Calculated properties

[PBEsol] W4RuRhAg2 (space group P4/mmm), 1 + 1 superlattice: volume = 15.1 Å³ per atom